Computed values

crystal  space group  functional  remark  compression modulus [GPa]
tetragonal PdAgZn  #107  HSE06  doubtful: it relaxed to a cell whose proportions differ from the given one's by over 8%  110
tetragonal Hf2RhNi  #123  PET-OMat-S (machine-learned potential)  -  159
rhombohedral FePtO3  #148  CHGNet 0.3.0 (machine-learned potential)  not the ground state  160
orthorhombic InGaAlP3  #44  PET-OMAD-S+D3(BJ) (machine-learned potential)  -  80
Al2TeSe4  I4/m  PBEsol  -  24
cubic Ba2AlVO6  #225  PET-MAD-S 1.6 (machine-learned potential)  -  177
tetragonal Zr4W  #87  PBEsol  -  106
tetragonal PtPd2Mg  #123  PET-OMAD-S (machine-learned potential)  -  171
triclinic Zn2Hg4Se3S3  #1  Stillinger-Weber (force field)  -  66
rhombohedral HgBe3S3Se  #160  B3LYP  -  72
orthorhombic NbW3  #71  r2SCAN  -  281
Hf3ZrO8  P2/m  PBEsol  -  219
Hf2SnSe4Te2  C2/m  rVV10  -  31
trigonal KAgSnCl6  #149  PBEsol  -  15
orthorhombic SrAu2MgGe  #44  PET-MAD-S 1.6 (machine-learned potential)  -  66
tetragonal MgTiCuIn  #99  PBEsol  -  82